Calculated properties

* rhombohedral ordered Ga₀.₅Al₀.₃₇₅In₀.₁₂₅Sb (R3m, #160): DFT (LDA) mixing energy relative to GaAlSb₂ and GaInSb₂ in the R3m structure 1.883 meV per atom